{"formula": "F-terminated m-ZrO2(-111) (18.0 F nm⁻²)", "case": "top Zr atom (originally bonded to 6 F; already out on the surface, 6.4 Å from its lattice site) carrying 4 NMe2 (the surface has 4 F fewer), 1.33 nm² supercell with the surface rebuilt", "xc": "r2SCAN+rVV10", "remark": "includes a rearrangement of the surface; the surface has many rebuilt forms, and lower ones may exist; the surface is metastable, as it has a lower form", "Bader charge on Zr [e]": 2.45, "total ligand charge from Bader analysis [e]": -1.98, "Δz(Zr), outward positive [Å]": -0.35, "shortest Zr–surface bond length [Å]": 2.24, "residual coordination number of the Zr atom to the surface": 2}